First-principles data

formula  space group  system  method  remark  result
amorphous TiO2 with 4.1 OH per nm²  -  reaction [C4H9S]* + Ti(NMe2)4 → NMe2* + [C4H9S]Ti(NMe2)3 (Ti(NMe2)4 = tetrakis(dimethylamido)titanium) at a full inhibitor layer of butanethiol (bound by BuSH + OH* → C4H9S* + H2O; 2.7 per nm²), 1.46 nm² cell, gas at 10 Pa  transition-state theory on HSE06-D3(BJ)//r²SCAN+rVV10  not checked against measurements; no saddle was found; one patch of a glass that a learned potential made; the products lie above the transition state; with estimated vibrations  log10 of the reaction probability per collision (250 °C) -4.1
an isolated pair of neutral In and W atoms  -  lowest electronic state found, spin-unrestricted  scalar-relativistic r²SCAN  -  net number of unpaired spins (0.45 Å apart) 1; net number of unpaired spins (0.5 Å apart) 1; net number of unpaired spins (0.7 Å apart) 1; net number of unpaired spins (0.8 Å apart) 1; net number of unpaired spins (0.9 Å apart) 1; net number of unpaired spins (1 Å apart) 3
amorphous HfO2 with 6.7 OH per nm²  -  reaction O-[C4H12NSi]* + HfI4 → O-HfI3* + [C4H12NSi]I at a full inhibitor layer of bis(dimethylamino)dimethylsilane (bound by SiMe2(NMe2)2 + H* → SiC4H12N* + C2H7N; 1.7 per nm²), 1.19 nm² cell  rev-vdW-DF2//r²SCAN+rVV10  not checked against measurements; an unconfirmed saddle; one patch of a glass that a learned potential made  transition-state energy (relative to the separated reactants) 1.37 eV; activation barrier (from the adsorbed state) 1.88 eV
reaction CH<sub>3</sub>C(O)CC(CH<sub>2</sub>)O* + O* → CH<sub>3</sub>C(O)CC(CH)O* + OH* on the Ir(211) surface  -  -  optB88-vdW//rev-vdW-DF2  not checked against measurements  reaction energy (each species adsorbed separately) 0.10 eV
Pca2_1 ZrO<sub>2</sub>:Sc with 6.25% Sc on the cation sublattice and 1.56% compensating plus 3.12% uncompensated V_O on the O sublattice  -  stress-free, one quasi-random Zr30Sc2O61 cell  r2SCAN  not checked against measurements  Hill bulk modulus 197 GPa; Hill shear modulus 95 GPa
Au adatom on a freestanding 1T-phase ZrS<sub>2</sub> monolayer  -  -  HSE06  -  most stable charge with Fermi level in mid gap 1 e; highest stable charge 1 e; lowest stable charge 0.00 e
vacuum-separated Hf<sub>0.5</sub>Zr<sub>0.5</sub>O<sub>2</sub> (001) slab containing 3 cation planes and constructed from the non-centrosymmetric orthorhombic structure (space group Pca2_1)  -  polar axis c, Hf and Zr in alternate planes, 1×2 cell, with 1 × (O²⁻ added on the positive face and O²⁻ taken off on the negative face) per 53 Å² cell, faces named by its polarization as cut  LDA on r²SCAN+rVV10 geometries  not checked against measurements; the film left that phase as it relaxed, and what it became depends on the search  excess energy per surface area (mean of both faces, relative to the crystal) 1.706 J/m²; energy relative to the bulk monoclinic (P21/c) phase 982.2 meV per cation; energy change from the bare film (per pair of charges put on the faces, negative if favorable) -4.745 eV; vacuum level at the polarization's positive face minus that at its negative face 0.39 eV
hydrogen interstitial (H_i) in low-density amorphous InGaZnO<sub>4</sub>, density 4.75 g/cc  -  -  r2SCAN  a learned potential made the glass; not checked against measurements; some of its traps are shallow in r2SCAN, and may ionise in a larger cell  standard deviation over sites of the energy as a hydroxyl beside two trapped electrons less that as a hydride (charge -1) 0.43 eV
H loss from cyclo[CH(SiH)CHCHCHCH]* to the surface, giving cyclo[CH(Si)CHCHCHCH]* + H*, on Ni/Si-terminated NiSi(111)  -  -  rev-vdW-DF2  not checked against measurements  reaction energy (each species adsorbed separately) -0.63 eV
Ti<sub>2</sub>N  #136  Cu interstitial defect (Cu<sub>i</sub>)  PBEsol on r²SCAN geometries  not checked against measurements  solution energy (against bulk Cu) 3.28 eV
amorphous oxide with a metal composition of In:Ga:Zn = 3:1:2  -  Zn atom (bonded to 4 O at 1.87 to 2.05 Å), defect-free, quenched sample 6  HSE06 on r²SCAN geometries  such values missed their lab check; a learned potential made the glass  quadrupole coupling C_Q of ⁶⁷Zn -26.9 MHz
an adlayer of CH3 on Ru(10-15)  -  1.35 nm² cell  rev-vdW-DF2  -  work function (5.9 per nm²) 4.08 eV; mean Bader charge per adsorbate (5.9 per nm²) -0.30 e; work function (7.4 per nm²) 4.05 eV; mean Bader charge per adsorbate (7.4 per nm²) -0.30 e; work function (8.9 per nm²) 3.98 eV; mean Bader charge per adsorbate (8.9 per nm²) -0.30 e
Si  -  migration of the Fe interstitial, path: the lowest for long-range travel, charge 0  PBEsol  the same calculation in r2SCAN missed its lab check  migration volume (positive if pressure raises the barrier) 6.1 Å³; slope of the migration barrier with tensile biaxial strain in the (001) plane (minimum over orientations) -48 meV/%; slope of the migration barrier with tensile biaxial strain in the (001) plane (maximum over orientations) -31 meV/%; slope of the migration barrier with tensile strain under uniaxial stress along [110] (minimum over orientations) -36 meV/%; slope of the migration barrier with tensile strain under uniaxial stress along [110] (maximum over orientations) -8 meV/%
VN  #187  H at a vacancy trap on the V sublattice  PBEsol on rescaled r²SCAN geometries  not checked against measurements  log10 of the vacancies per host atom needed to trap half of the H (100 °C) -9.1; log10 of the vacancies per host atom needed to trap half of the H (400 °C) -5.6; log10 of the vacancies per host atom needed to trap half of the H (800 °C) -4.0
initially bare Cu(110), after adsorbing 16.7 H per nm²  -  reaction 1/2 H2(g) → H(surface), 0.72 nm² cell  r²SCAN+rVV10  this method missed its lab check; a rebuilt layer, which a real surface needn't reach  mean reaction energy (from zero up to this coverage) -0.22 eV; mean reaction energy (from 11.2 per nm² up to this coverage) -0.03 eV
monoclinic ZrO<sub>2</sub>  -  K incorporated on the Zr sublattice (K<sub>Zr</sub>)  r2SCAN  -  unpaired electrons (charge +1) 0.0; unpaired electrons (charge 0) 1; unpaired electrons (charge -1) 0.0; unpaired electrons (charge -2) 1; unpaired electrons (charge -3) 0.0; local moment on the K atom (charge 0, in its PAW sphere) 0.01 μB